Calculated properties

Within r2SCAN+rVV10, an unsupported 5-cation-layer Hf0.5Zr0.5O2 (111) slab cleaved from the monoclinic P21/c phase (Hf and Zr in alternate planes, at +1.5% biaxial strain, bare) (remark: not checked against measurements; the k-mesh can miss a band edge) is found to have a two-surface average ionization energy (IE) of 7.03 eV, an electron affinity referenced to the mean vacuum level of the two surfaces of 2.80 eV and a calculated band-gap energy (counting any surface states) of 4.23 eV.
Within r2SCAN+rVV10, a free-standing cubic (P-43m) ZrO2(111) slab with 4 cation layers (bare, held to its symmetry) (remark: not checked against measurements; keeps its phase only while its symmetry is held; the k-mesh can miss a band edge) is found to have an ionization energy of the surface with the higher vacuum level of 7.04 eV, an ionization potential (IP) at the face with the lower vacuum level of 6.98 eV, an E_vac − E_CBM at the surface with the higher vacuum level of 2.89 eV, an electron affinity of the surface with the lower vacuum level of 2.83 eV and a calculated band-gap energy (counting any surface states) of 4.15 eV.
Within r2SCAN+rVV10, the 5-cation-layer free-standing R3 HfO2(111) slab (indexed on a 5.1 × 5.1 × 5.1 Å cell, with 1 × (F⁻ added on the positive face and O replaced by F on the negative face) per 44 Å² cell) (remark: not checked against measurements; it may have no barrier to the lower form; only metastable; the k-mesh can miss a band edge) is found to have an ionisation potential at the positive polar surface of 7.69 eV, an ionisation energy at the polarisation's negative face of 7.14 eV, an electron affinity (EA) on the face with positive polarisation charge of 3.22 eV, an electron affinity of the negative polar surface of 2.67 eV and a calculated band-gap energy (counting any surface states) of 4.48 eV.
a t-ZrO2 (101) slab in vacuum (P42/nmc, 6 cation layers) (indexed on a 3.6 × 3.6 × 5.2 Å cell, bare, doped with 2 Al for Zr and 1 O vacancy per 45 Å² cell, dopants in the second cation layer) was studied in r2SCAN+rVV10 (remark: not checked against measurements; the k-mesh can miss a band edge), where its vacuum level on the side nearer the dopants minus the valence band edge energy equals 6.38 eV, its ionisation potential of the surface furthest from the dopants equals 7.14 eV, its dopant-side electron affinity equals 2.78 eV, its electron affinity (E_vac − E_C), far face equals 3.55 eV and its calculated band-gap energy (counting any surface states) equals 3.59 eV.
an unsupported (112) thin film of I41/amd anatase TiO2 with a thickness of 6 metal-atom layers (in-plane lattice relaxed, with areas as cut, bare) was studied in r2SCAN+rVV10 (remark: the same calculation in HSE06 missed its lab check; the k-mesh can miss a band edge), where its ionisation energy from the bulk band edge (mean of both faces) equals 8.20 eV.
Within one-shot HSE06 on r2SCAN+rVV10 orbitals and geometries, a free-standing (110) film of 4 cation layers cut from rutile (P42/mnm) GeO2 (2×1 cell, with 4 H2O taken up on each face per 36 Å² cell) (remark: not checked against measurements; some molecules are loosely bound and turn easily; sensitive to the arrangement of H; the k-mesh can miss a band edge) is found to have a two-surface average ionization energy (IE) of 7.36 eV, an electron affinity referenced to the mean vacuum level of the two surfaces of 3.23 eV and a calculated band-gap energy (counting any surface states) of 4.13 eV.